Computed values

Within RPBE//rev-vdW-DF2, Rh(Me-amd)(CO)2 adsorbed on Rh(111) precovered with 15.9 Zn per nm² (1.57 nm² cell, Me-amd: N,N'-dimethylacetamidinate) (remark: the same calculation in rev-vdW-DF2 missed its lab check on clean surfaces; a ligand is bound by another atom than usual) is found to have an E_ads − E_ads(clean surface), positive if weaker of 1.50 eV.
CH3CH(CH3)OH adsorbed on the (111) surface of Ir precovered with 2.5 Me-amd per nm² (1.61 nm² cell, Me-amd: N,N'-dimethylacetamidinate) was studied in RPBE//rev-vdW-DF2 (remark: the same calculation in rev-vdW-DF2 missed its lab check on clean surfaces; the clean surface's cell may differ in width; it binds differently on the clean surface), where its E_ads − E_ads(clean surface), positive if weaker equals 0.30 eV.
CH3CH2I adsorbed on C6H6-precovered Mo(110) with 1.7 C6H6 per nm² (1.75 nm² cell) was studied in RPBE//rev-vdW-DF2 (remark: the same calculation in rev-vdW-DF2 missed its lab check on clean surfaces; the clean surface's cell may differ in width), where its E_ads − E_ads(clean surface), positive if weaker equals 0.33 eV.